Simulation summary

With r2SCAN+rVV10, we obtain for tetragonal (P42/nmc) HfO2 with Al on 6.25% of the cation sites and compensating vacancies on 1.56% of the O sites (clamped to the polar phase's (111) plane at -1% biaxial strain, in its own lowest orientation, one quasi-random Hf30Al2O63 cell) (remark: the tetragonal cell is distorted, and is tetragonal only on average) an ECN of Al of 4.0, an average bond length lav of Al of 1.792 Å, an ECN of Hf of 6.5, an average bond length lav of Hf of 2.123 Å, an ECN of O of 3.2 and an average bond length lav of O of 2.096 Å.